Computed values

Calculations on orthorhombic Al2AsP [C222, No. 21] with PET-OMat-S (machine-learned potential) yield a ΘD (elastic) of 446.6 K.
Calculations on rhombohedral Mg4ZnO5 [R-3m, No. 166] with DFT (PBEsol) yield a ΘD (elastic) of 784.1 K.
With PET-OMAD-S (machine-learned potential), we obtain for orthorhombic In3NP2 [Imm2, No. 44] a ΘD (elastic) of 307.0 K.
With DFT (PBEsol), we obtain for trigonal Mg3Zn3S5Se [P3m1, No. 156] a ΘD (elastic) of 316.8 K.